r2SCAN meta-GGA predicts that Hf2MoIn intermetallic [P4/mmm, #123] has an in-plane ρλ product of 15.16 10⁻¹⁶ Ω m² and a ρ_0 × λ (∥ c) of 19.36 10⁻¹⁶ Ω m².
DFT (PBEsol) gives yttrium gold copper silicide (YAuCuSi2) [I-4m2, #119] an in-plane ρλ product of 19.40 10⁻¹⁶ Ω m², a ρ_0 × λ (∥ c) of 20.42 10⁻¹⁶ Ω m², a Poisson's ratio (Hill) of 0.282, an isotropic aggregate V_P of 5.191 km s⁻¹, a polycrystalline transverse sound velocity of 2.860 km s⁻¹ and a θ_D^el of 372.0 K.
r2SCAN meta-GGA gives ScHfN2 [P4/mmm] an in-plane ρλ product of 10.45 10⁻¹⁶ Ω m² and a ρ_0 × λ (∥ c) of 11.12 10⁻¹⁶ Ω m².
DFT (PBEsol) predicts that TiCoSi [P63mc] has an in-plane ρλ product of 12.80 10⁻¹⁶ Ω m², a ρ_0 × λ (∥ c) of 10.32 10⁻¹⁶ Ω m², a Poisson's ratio (Hill) of 0.302, an isotropic aggregate V_P of 7.114 km s⁻¹, a polycrystalline transverse sound velocity of 3.790 km s⁻¹ and a θ_D^el of 538.1 K.
r2SCAN meta-GGA predicts that Nb2IrCu intermetallic [P4/mmm, #123] (cell parameters taken from Nb2IrPd) has an in-plane ρλ product of 5.890 10⁻¹⁶ Ω m² and a ρ_0 × λ (∥ c) of 11.49 10⁻¹⁶ Ω m².
DFT (PBEsol) predicts that strontium lanthanum aluminum nitride (SrLa2AlN) [P4/mmm, #123] has an in-plane ρλ product of 24.30 10⁻¹⁶ Ω m², a ρ_0 × λ (∥ c) of 23.43 10⁻¹⁶ Ω m², a Poisson's ratio (Hill) of 0.236, an isotropic aggregate V_P of 4.690 km s⁻¹, a polycrystalline transverse sound velocity of 2.756 km s⁻¹ and a θ_D^el of 306.8 K.
DFT (PBEsol) gives MgTaAu2 intermetallic [P4/mmm, #123] (cell parameters taken from MgTaIr2) an in-plane ρλ product of 6.390 10⁻¹⁶ Ω m² and a ρ_0 × λ (∥ c) of 13.53 10⁻¹⁶ Ω m².
DFT (PBEsol) predicts that Ca2NiPtN [P4/mmm] has an in-plane ρλ product of 99.15 10⁻¹⁶ Ω m², a ρ_0 × λ (∥ c) of 7.154 10⁻¹⁶ Ω m², a Poisson's ratio (Hill) of 0.275, an isotropic aggregate V_P of 4.886 km s⁻¹, a polycrystalline transverse sound velocity of 2.721 km s⁻¹ and a θ_D^el of 351.6 K.
DFT (PBEsol) gives CaZn2In intermetallic [P4/mmm, #123] an in-plane ρλ product of 9.319 10⁻¹⁶ Ω m², a ρ_0 × λ (∥ c) of 6.921 10⁻¹⁶ Ω m², a Poisson's ratio (Hill) of 0.262, an isotropic aggregate V_P of 3.862 km s⁻¹, a polycrystalline transverse sound velocity of 2.194 km s⁻¹ and a θ_D^el of 264.0 K.
DFT (PBEsol) gives Ti2Ru3In intermetallic [P4/mmm, #123] an in-plane ρλ product of 14.73 10⁻¹⁶ Ω m², a ρ_0 × λ (∥ c) of 11.88 10⁻¹⁶ Ω m², a Poisson's ratio (Hill) of 0.301, an isotropic aggregate V_P of 5.993 km s⁻¹, a polycrystalline transverse sound velocity of 3.195 km s⁻¹ and a θ_D^el of 432.7 K.
r2SCAN meta-GGA predicts that lanthanum nickel silicide (LaNiSi2) [R3m, #160] has an in-plane ρλ product of 16.91 10⁻¹⁶ Ω m² and a ρ_0 × λ (∥ c) of 20.88 10⁻¹⁶ Ω m².
r2SCAN meta-GGA predicts that ZrAgCu intermetallic [I4mm, #107] has an in-plane ρλ product of 18.20 10⁻¹⁶ Ω m² and a ρ_0 × λ (∥ c) of 64.02 10⁻¹⁶ Ω m².
DFT (PBEsol) gives ordered Ba0.5Sr0.5 [P-6m2, #187] an in-plane ρλ product of 37.89 10⁻¹⁶ Ω m² and a ρ_0 × λ (∥ c) of 22.43 10⁻¹⁶ Ω m².
DFT (PBEsol) predicts that SrMgAl2 intermetallic [R3m, #160] has an in-plane ρλ product of 13.83 10⁻¹⁶ Ω m², a ρ_0 × λ (∥ c) of 14.84 10⁻¹⁶ Ω m², a Poisson's ratio (Hill) of 0.253, an isotropic aggregate V_P of 4.908 km s⁻¹, a polycrystalline transverse sound velocity of 2.822 km s⁻¹ and a θ_D^el of 312.7 K.
r2SCAN meta-GGA predicts that Hf2TaNi [P4/mmm] (remark: doubtful) has an in-plane ρλ product of 11.93 10⁻¹⁶ Ω m².
r2SCAN meta-GGA gives Ca2AuAg intermetallic [P4/mmm, #123] an in-plane ρλ product of 9.489 10⁻¹⁶ Ω m² and a ρ_0 × λ (∥ c) of 9.632 10⁻¹⁶ Ω m².